DFT results

formula, symmetry, system, lab value, theory, remark, result
Ru5Rh2, C2/m, -, -, PET-OMat-S (machine-learned potential), -, lowest optical phonon at the zone centre (negative if imaginary) 126.9 cm⁻¹
(11-20) GaAlNAs surface, P3m1, 7.0 Å thin film, -, GGA-PBE, doubtful: it includes the strain energy of another functional's geometry, surface energy -0.1 J/m2
(11-20) silicon carbide surface, R3m, 4.6 Å thin film, "SiC (phase not stated): work function = 3.5 eV (effective Richardson value, thermionic emission)", HSE, "doubtful: the step to a band edge, which was taken from another method's bands, may not hold here", work function 5.0 eV
TiTaNb2C4, P4mm, "neutral Ti monovacancy, supercell size: 32 atoms", -, r²SCAN, -, density of states within about 0.4 eV of the Fermi level 0.268 states/eV per atom
(110) indium nitride surface, F-43m, 3.6 Å thin film, -, PET-OMAD-S (machine-learned potential), -, surface energy 1.2 J/m2
Pb4Sn2S4TeSe, C2, -, -, LAK, -, volume 31 Å³/atom
NaLiTaNbO6, R3, -, -, r²SCAN, doubtful: it includes the strain energy of another functional's geometry, energy of formation -2.8 eV/atom
YSc5N6, C2/m, "(100) surface, 14.6 Å film", -, GGA-PBE, -, surface energy 2.7 J/m2